DFT results

| crystal | symmetry | functional | orientationally averaged effective hole mass (harmonic average) [m_0] |
|---|---|---|---|
| trigonal LuO3Y | P3m1 | MS2 | 0.843 |